We ran MGGAC on tetragonal HfZrIr2Co2Tl2 [P-4m2, No. 115] and found that its average DOS within approximately ±0.2 eV of the Fermi level is 0.353 states/eV per atom, its near-E_F spin polarization is 63.46 % and its maximum local spin moment is 1.488 Bohr magnetons.